First-principles data

DFT (r2SCAN) gives cubic magnesium peroxide in Pa-3 a bulk modulus B of 143 GPa.
DFT (r2SCAN) predicts that tetragonal ordered Mg0.2Zn0.8Se in I-4 has a bulk modulus B of 62 GPa.
DFT (r2SCAN) gives L21 ScCu2In a bulk modulus B of 109 GPa.
DFT (r2SCAN) gives Ga3O3(PO4) in R3m a bulk modulus B of 174 GPa.
r²SCAN+D4 gives orthorhombic ordered Bi2Se1.5S1.5 in Pmc21 a bulk modulus B of 33 GPa.
DFT (r2SCAN) gives CaAgSi2 in Cmcm a bulk modulus B of 77 GPa.
DFT (r2SCAN) predicts that orthorhombic iron diboride in Pnma has a bulk modulus B of 327 GPa.
DFT (r2SCAN) predicts that ScHf6N8 in Fm-3m has a bulk modulus B of 254 GPa.
DFT (r2SCAN) gives orthorhombic HfFe2Si2 in Pbcm a bulk modulus B of 171 GPa.
DFT (r2SCAN) predicts that tetragonal Rh5Ir3 in P4/mmm has a bulk modulus B of 317 GPa.
DFT (r2SCAN) predicts that monoclinic Ca3LaAu2 in P21/m has a bulk modulus B of 39 GPa.
DFT (r2SCAN) predicts that monoclinic tristrontium tungstate in P21/c has a bulk modulus B of 117 GPa.